First-principles data

[r²SCAN] YScAl2N4 (P2/m), Ti on the Sc site (Ti_{Sc}), 1-in-4 replacement: substitution energy = 1.04 eV
[BLYP] CsLaTe2 (R3m), S on the Te site (S_{Te}) (site 1 of 2), 1-in-14 replacement (remark: doubtful: it includes the strain energy of another functional's geometry): substitution energy = -0.61 eV
[r²SCAN] TiIrCo6 (P4/mmm), Ni substituting for Ir, 1 in 4 (remark: doubtful): substitution energy = -0.11 eV
[HSE] orthorhombic WP, Br on the P site (Br_{P}), 1-in-16 replacement: substitution energy = 4.43 eV
[HSE] Ag4TeO4S (P213), Se on the S site (Se_{S}), 1-in-4 replacement: substitution energy = 3.30 eV
[SCAN+rVV10] Al3As2Sb (P1), Ge on the Al site (Ge_{Al}) (site 4 of 6), 1-in-12 replacement (remark: doubtful: it includes the strain energy of another functional's geometry): substitution energy = 1.51 eV
[HSE] BaLaAu2Zn2 (P-3m1), In substituting for Zn, 1 in 8: substitution energy = -0.15 eV
[r²SCAN] In3Ga2N5 (I-4m2), Ge substituting for Ga, 1 in 10: substitution energy = 1.09 eV
[optB88-vdW] ZrNi2Si2 (I4/mmm), Mg on the Ni site (Mg_{Ni}), 1-in-10 replacement (remark: doubtful: it includes the strain energy of another functional's geometry): substitution energy = 1.51 eV
[r²SCAN+D3(BJ)-ATM] SiC2N4 (Pn-3m), Pt on the Si site (Pt_{Si}), 1-in-8 replacement: substitution energy = 9.54 eV
[r²SCAN+SOC] rhombohedral Sb (R-3m), Mg at a substitutional site (Mg_{Sb}), 1-in-32 replacement (remark: doubtful: it includes the strain energy of another functional's geometry): substitution energy = -0.11 eV
[GGA-PBEsol] cubic Nb3Sn, Sb on the Nb site (Sb_{Nb}), 1-in-24 replacement: substitution energy = 0.32 eV
[r²SCAN] chalcopyrite CuGaSe2 (I-42d), Si on the Ga site (Si_{Ga}), 1-in-8 replacement: substitution energy = 2.14 eV
[r²SCAN] Li2PdTeO6 (R3), As on the Te site (As_{Te}), 1-in-4 replacement: substitution energy = 0.70 eV
[N12] RbNa2Au3Bi2 (R-3m), Ba on the Rb site (Ba_{Rb}), 1-in-4 replacement: substitution energy = -0.78 eV
[MACE-MPA-0 (machine-learned potential)] LaPd6Bi (P4/mmm), Li substituting for Pd (next to 4 La and 8 Pd), 1 in 24: substitution energy = 0.69 eV
[r²SCAN] Sr5PtAg2 (P-1), Co on the Pt site (Co_{Pt}), 1-in-4 replacement: substitution energy = 3.95 eV
[SCAN+rVV10] Pb3Zr2TiO9 (Cm), Bi substituting for Pb (7-fold site), 1 in 9 (remark: doubtful: it includes the strain energy of another functional's geometry): substitution energy = 2.12 eV
[r²SCAN+SOC] Au2ZnGa2 (P63/mmc), Ag on the Au site (Ag_{Au}), 1-in-12 replacement: substitution energy = 0.85 eV
[r²SCAN] SrFeCr2O8 (P-3), N on the O site (N_{O}) (1-fold site), 1-in-24 replacement: substitution energy = 3.23 eV
[GGA-PBEsol] RuAl2 (I4/mmm), Pb on the Ru site (Pb_{Ru}), 1-in-16 replacement: substitution energy = 5.06 eV
[r²SCAN] HfN (P63/mmc), Se on the N site (Se_{N}), 1-in-24 replacement (remark: doubtful): substitution energy = 4.91 eV
[GGA-PBEsol] Ca2Cu3ZnGa4 (P-4m2), Al on the Ga site (Al_{Ga}) (site 3 of 3), 1-in-16 replacement: substitution energy = 0.29 eV
[GGA-PBEsol] La4AgZn3 (P4/mmm), Y on the La site (Y_{La}) (next to 4 Ag, 6 La and 4 Zn), 1-in-16 replacement: substitution energy = -0.18 eV
[r²SCAN] RbLiMoO4 (Cc), Zn substituting for Li, 1 in 4: substitution energy = 3.29 eV
[r²SCAN+rVV10] TaNb2MoC2 (P3m1), Mn on the Ta site (Mn_{Ta}), 1-in-4 replacement: substitution energy = 1.38 eV
[PET-MAD-S 1.6+D3(BJ) (machine-learned potential)] Ca2Bi2Se5 (P-3m1), Mg on the Ca site (Mg_{Ca}), 1-in-8 replacement: substitution energy = 1.83 eV
[r²SCAN] stannite-type Cu2CdSiTe4, Sc on the Cd site (Sc_{Cd}), 1-in-4 replacement: substitution energy = -0.79 eV
[GAM] MgSn4Se5 (C2/m), Bi on the Sn site (Bi_{Sn}) (site 2 of 2), 1-in-12 replacement (remark: doubtful: it includes the strain energy of another functional's geometry): substitution energy = 0.58 eV
[GGA-PBEsol] Nb4W2Mo3 (P-3m1), Zr on the Nb site (Zr_{Nb}) (14-fold site), 1-in-16 replacement: substitution energy = 0.41 eV
[rSCAN] FeSi (Pm-3m), Sb on the Fe site (Sb_{Fe}), 1-in-16 replacement (remark: doubtful: it includes the strain energy of another functional's geometry): substitution energy = 8.02 eV
[MACE-MPA-0 (machine-learned potential)] Ti6PtAu (Pm-3), Zn substituting for Au, 1 in 4: substitution energy = 1.09 eV